At the AM05+U level, Mn<sub>2</sub>Fr<sub>2</sub>BrCl<sub>5</sub> (Amm2, orthorhombic) (uniaxial strain ε = +2.4% along [100]) (remark: not the ground state) shows a largest spin moment on one atom of 4.616 μB.

According to revTPSS, TiVBr6 (P-31m) (on the lattice of HfVBr6) has a largest spin moment on one atom of 2.225 μB.

At the GGA-PBEsol level, Mn<sub>3</sub>Mg<sub>3</sub>Se<sub>4</sub>Te<sub>2</sub> (P3m1, trigonal) (remark: not the ground state) shows a largest spin moment on one atom of 4.359 μB.

According to rVV10, VMoTe<sub>4</sub> (P-6m2, hexagonal) (uniaxial strain ε = -3% along [1-100]) has a largest spin moment on one atom of 1.020 μB, an energy relative to the unstrained cell of 6.883 meV/atom and a uniaxial stress, positive in tension of -2.746 GPa.